{"compound": "monoclinic InGaAlN3", "space_group": "#4", "method": "GW (G0W0@PBE)", "theoretical minimum vertical band gap [eV]": 2.638}